crystal  system  theory  remark  average sulfur–tantalum distance for the bonds that attach the adsorbate to the surface [Å]  average Bader charge on each molecule's largest adsorbed fragment [e]  change in cell dipole moment relative to the uninhibited surface, positive with the positive end outward [e Å]
non-crystalline Ta2O5 with 4.7 surface OH groups per square nanometer  inhibitor layer of butanethiol (bound by BuSH + OH* → C4H9S* + H2O), 1.27 nm² supercell, coverage of 0.8 molecules/nm²  r2SCAN+rVV10  one patch of a glass that a learned potential made; the slab has a lower form  2.49  -0.51  -0.09